Formula	Space group	Theory	Remark	Highest zone-center phonon [cm⁻¹]
rhombohedral TaV2MoO6	R3	r2SCAN+U	without LO-TO splitting	713